Calculated properties

HSE06 + one-dimensional multiphonon theory run on 4H-SiC, Ru_i, net spin 1 μB at charge +1 and 0 μB at charge 0, in a metastable form at charge +1 (remark: one charge is never the lowest (negative U); from an extrapolated curve; other routes probably dominate; depends on where the coupling is taken; such values missed their lab check badly, and real capture can be far faster) finished: direct multiphonon capture cross-section at 300 K (hole capture at charge 0) = 1.6e-20 cm², direct multiphonon capture cross-section at 150 K (hole capture at charge 0) = 1.4e-20 cm², direct multiphonon capture cross-section at 450 K (hole capture at charge 0) = 3e-20 cm², direct multiphonon capture coefficient at 300 K (hole capture at charge 0) = 1.5e-13 cm³/s, activation energy of the capture cross-section near 300 K (hole capture at charge 0) = 0.02 eV
r2SCAN + one-dimensional multiphonon theory with HSE06 coupling run on α-quartz SiO2 [P3221], Hf on Si's site next to interstitial F, net spin 1 μB at charge 0 and 0 μB at charge -1, in a metastable form at charge 0 (remark: from an extrapolated curve; near or past the s-wave limit, so it only shows fast capture; such values missed their lab check badly, and real capture can be far faster) finished: direct multiphonon capture cross-section at 300 K (hole capture at charge -1) = 2.4e-12 cm²